DFT results

r²SCAN run on BaPbSn2O6 (barium lead tin oxide) [Pmm2, orthorhombic], -1.5% (010) biaxial strain finished: longest Pb bond length in the first coordination shell = 2.616 angstrom, out-of-plane strain normal to (010) = 1.003 %
r²SCAN+rVV10 run on Pb5GeO8 [P-1] finished: longest Pb bond length in the first coordination shell = 2.517 angstrom
HSE run on Pb2SnS3 (lead tin sulfide) [Pmmn, orthorhombic] finished: longest Pb bond length in the first coordination shell = 3.342 angstrom
r²SCAN run on PbSi5 (lead silicide) [Fmm2, orthorhombic], external pressure of 0.5 GPa finished: longest Pb bond length in the first coordination shell = 2.687 angstrom, volume strain ε_V = -0.694 %
r²SCAN run on Pb4GaTaO8 (lead gallium tantalum oxide) [Cmmm, orthorhombic], external pressure of 2 GPa finished: longest Pb bond length in the first coordination shell = 2.776 angstrom, volume strain ε_V = -1.383 %
r²SCAN run on PbGe7SeTe7 [Cm], -1.5% uniaxial strain along [100] finished: longest Pb bond length in the first coordination shell = 3.372 angstrom, mean lateral strain ε_lat = 0.275 %
HSE run on Pb5HgS6 (lead mercury sulfide) [C2/m, monoclinic], -0.8% (001) biaxial strain finished: longest Pb bond length in the first coordination shell = 3.144 angstrom, out-of-plane strain normal to (001) = 0.845 %
r²SCAN run on PbSn4HgSe6 (lead tin mercury selenide) [P2/m, monoclinic], +2% (010) biaxial strain finished: longest Pb bond length in the first coordination shell = 3.119 angstrom, out-of-plane strain normal to (010) = -1.824 %
r²SCAN run on Pb4Sn3S7 [Imm2], -4.5% uniaxial strain along [100] finished: longest Pb bond length in the first coordination shell = 3.000 angstrom, mean lateral strain ε_lat = 1.384 %
r²SCAN run on Cs2PbZn2S4 (cesium lead zinc sulfide) [C2/m, monoclinic], +1.6% (001) biaxial strain finished: longest Pb bond length in the first coordination shell = 3.131 angstrom, out-of-plane strain normal to (001) = -1.100 %
r²SCAN run on ordered Sn0.5Ge0.5Pb2 [Cm, monoclinic], external pressure of 2 GPa finished: longest Pb bond length in the first coordination shell = 2.961 angstrom, volume strain ε_V = -4.982 %
HSE run on CsPbBr3 (cesium lead bromide) [Cmcm, orthorhombic], uniaxially strained by -1% along [100] finished: longest Pb bond length in the first coordination shell = 3.069 angstrom, mean lateral strain ε_lat = 0.299 %
HSE06+D3 run on β-PbO [Pbcm, orthorhombic], uniaxially strained by -1.6% along [001] finished: longest Pb bond length in the first coordination shell = 2.435 angstrom, mean lateral strain ε_lat = 0.660 %
r²SCAN run on Pb6S2SeTe3 [C2/m, monoclinic], +0.75% (001) biaxial strain finished: longest Pb bond length in the first coordination shell = 3.266 angstrom, out-of-plane strain normal to (001) = -0.793 %
HSE run on Pb5STe2Se2 [Imm2, orthorhombic], uniaxially strained by +1.5% along [010] finished: longest Pb bond length in the first coordination shell = 3.229 angstrom
r²SCAN+rVV10 run on PbSiC2 [Pmm2, orthorhombic], external pressure of 2 GPa finished: longest Pb bond length in the first coordination shell = 2.663 angstrom, volume strain ε_V = -3.556 %